Compound & Theory & Remark & Result \\
\hline
amorphous Hf68Ba32 oxide & r2SCAN with HSE06's shift & a learned potential made the glass & calculated E$_{Tauc}$ 5.36 eV; RI at 633 nm 1.977 \\
amorphous Si90Al10 oxynitride with 33% N & r2SCAN with HSE06's shift & a learned potential made the glass & calculated E$_{Tauc}$ 5.89 eV; RI at 633 nm 1.687 \\
non-crystalline B$_{0.5}$Mg$_{0.4}$Si$_{0.1}$O$_{1.35}$ & r2SCAN with HSE06's shift & a learned potential made the glass & calculated E$_{Tauc}$ 6.62 eV; RI at 633 nm 1.559 \\
non-crystalline Zr$_{0.82}$Ti$_{0.18}$O$_{2}$ & r2SCAN with HSE06's shift & a learned potential made the glass & calculated E$_{Tauc}$ 4.44 eV; RI at 633 nm 2.217 \\
amorphous Al76Si24 oxynitride with 48% N & r2SCAN with HSE06's shift & a learned potential made the glass & calculated E$_{Tauc}$ 4.68 eV; RI at 633 nm 1.861 \\
non-crystalline Ta$_{0.5}$Ba$_{0.3}$Al$_{0.2}$O$_{1.85}$ & r2SCAN with HSE06's shift & a learned potential made the glass & calculated E$_{Tauc}$ 5.16 eV; RI at 633 nm 1.904 \\
non-crystalline Al$_{0.6}$Hf$_{0.4}$O$_{1.7}$ & r2SCAN with HSE06's shift & a learned potential made the glass & calculated E$_{Tauc}$ 5.82 eV; RI at 633 nm 1.875 \\
non-crystalline Al$_{0.41}$Hf$_{0.22}$Zr$_{0.21}$Si$_{0.16}$O$_{1.795}$ & r2SCAN with HSE06's shift & a learned potential made the glass & calculated E$_{Tauc}$ 5.42 eV; RI at 633 nm 1.870 \\
amorphous La60Hf40 oxynitride with 39% N & r2SCAN with HSE06's shift & a learned potential made the glass & calculated E$_{Tauc}$ 3.24 eV; RI at 633 nm 2.316 \\
non-crystalline In$_{0.85}$W$_{0.1}$Zr$_{0.05}$O$_{1.675}$ & r2SCAN with HSE06's shift & a learned potential made the glass & calculated E$_{Tauc}$ 2.91 eV; RI at 633 nm 2.131 \\
non-crystalline Al$_{0.55}$Hf$_{0.18}$La$_{0.16}$Ti$_{0.11}$O$_{1.645}$ & r2SCAN with HSE06's shift & a learned potential made the glass & calculated E$_{Tauc}$ 4.63 eV; RI at 633 nm 1.919 \\
non-crystalline LaHfO$_{x}$N$_{y}$ (La:Hf = 62:38, O:N = 90:10) & r2SCAN with HSE06's shift & a learned potential made the glass & calculated E$_{Tauc}$ 3.96 eV; RI at 633 nm 2.138 \\
non-crystalline Al$_{0.6}$Y$_{0.2}$Zr$_{0.15}$Si$_{0.05}$O$_{1.6}$ & r2SCAN with HSE06's shift & a learned potential made the glass & calculated E$_{Tauc}$ 5.72 eV; RI at 633 nm 1.818 \\
non-crystalline Ti$_{0.69}$Hf$_{0.13}$Si$_{0.13}$Sr$_{0.05}$O$_{1.95}$ & r2SCAN with HSE06's shift & a learned potential made the glass & calculated E$_{Tauc}$ 4.20 eV; RI at 633 nm 2.195 \\
non-crystalline Al$_{0.48}$Y$_{0.39}$Hf$_{0.13}$O$_{1.565}$ & r2SCAN with HSE06's shift & a learned potential made the glass & calculated E$_{Tauc}$ 5.83 eV; RI at 633 nm 1.881 \\
non-crystalline Hf$_{0.85}$La$_{0.15}$O$_{1.925}$ & r2SCAN with HSE06's shift & a learned potential made the glass & calculated E$_{Tauc}$ 5.55 eV; RI at 633 nm 2.076 \\
non-crystalline Hf$_{0.44}$Si$_{0.35}$Al$_{0.21}$O$_{1.895}$ & r2SCAN with HSE06's shift & a learned potential made the glass & calculated E$_{Tauc}$ 5.99 eV; RI at 633 nm 1.788 \\
non-crystalline SiBO$_{x}$N$_{y}$ (Si:B = 78:22, O:N = 57:43) & r2SCAN with HSE06's shift & a learned potential made the glass & calculated E$_{Tauc}$ 5.07 eV; RI at 633 nm 1.692 \\
non-crystalline In$_{0.06}$Ge$_{0.23}$As$_{0.2}$S$_{0.51}$ & r2SCAN with HSE06's shift & a learned potential made the glass; this method failed a lab check: Tauc gap, between like materials & calculated E$_{Tauc}$ 1.52 eV \\
amorphous Mg50Hf35Al15 oxide & r2SCAN with HSE06's shift & a learned potential made the glass & calculated E$_{Tauc}$ 5.51 eV; RI at 633 nm 1.860 \\
non-crystalline Si$_{0.66}$Mg$_{0.19}$Al$_{0.15}$O$_{1.735}$ & r2SCAN with HSE06's shift & a learned potential made the glass & calculated E$_{Tauc}$ 6.54 eV; RI at 633 nm 1.528 \\
amorphous Ge45As17Se38 & r2SCAN with HSE06's shift & a learned potential made the glass; this method failed a lab check: Tauc gap, between like materials & calculated E$_{Tauc}$ 0.796 eV \\
a-Ta0.64Ti0.36Ox & r2SCAN with HSE06's shift & a learned potential made the glass & calculated E$_{Tauc}$ 4.21 eV; RI at 633 nm 2.220 \\
amorphous La47Al28Hf25 oxide & r2SCAN with HSE06's shift & a learned potential made the glass & calculated E$_{Tauc}$ 5.52 eV; RI at 633 nm 1.967 \\